Q: What does r2SCAN on r2SCAN+rVV10 geometries give for intact adsorbed HfCl4 on F-terminated α-cristobalite SiO2(101) (4.9 F/nm²) (coverage 0.61 per nm²)?
A: The shift of the vacuum level by the adsorbate (relative to the adsorbate-free surface) is 0.25 eV.

Q: What does r2SCAN on r2SCAN+rVV10 geometries give for intact adsorbed ZnMe2 on hydroxylated α-Al2O3 (0001) facet with bridge-bonded OH at a surface concentration of 15.3/nm² (coverage 0.73 per nm²)?
A: The shift of the vacuum level by the adsorbate (relative to the adsorbate-free surface) is 0.50 eV.

Q: What does r2SCAN on r2SCAN+rVV10 geometries give for intact adsorbed HNEtMe on bare Si(100), with buckled dimers (p(2×2)) (coverage 0.85 per nm²)?
A: The shift of the vacuum level by the adsorbate (relative to the adsorbate-free surface) is -1.10 eV.

Task: estimate the r2SCAN on r2SCAN+rVV10 geometries result for intact adsorbed HCOOH on fluorinated m-HfO2(-111) at a coverage of 18.3 F atoms nm⁻² (coverage 0.76 per nm²) (remark: the surface is metastable, as it has a lower form; a bond of the surface opens).
Answer: shift of the vacuum level by the adsorbate (relative to the adsorbate-free surface) -0.55 eV

Q: What does r2SCAN on r2SCAN+rVV10 geometries give for the adsorbed product of the step N-H* + Ru(EtCp)2 → N-Ru(EtCp)* + EtCpH on β-Si3N4(0001) with 6.0 NH2 and 6.0 NH per nm² (coverage 0.67 per nm²) (remark: the product may have lower forms)?
A: The shift of the vacuum level by the adsorbate (relative to the adsorbate-free surface) is 0.29 eV.